compound	space group	case	theory	remark	result	measured
Sc4SeTe5	#12	Se-site Bi, 1-in-4 replacement	r2SCAN	-	density of states N(E) averaged over approximately EF ± 0.4 eV 0.216 states/eV per atom	-
OPb	#186	2D form, 2-layer stack	HSE06	doubtful	conduction band minimum below the vacuum level 2.07 eV	-
HgMg2Se4Zn	#8	-	DD-r2SCANH	-	computed Eg 2.36 eV	-
CaAlSiN3	P21	-	r2SCAN	-	computed minimum direct band gap 3.854 eV	CaAlSiN3 (orthorhombic, Cmc21): band gap 4.91 eV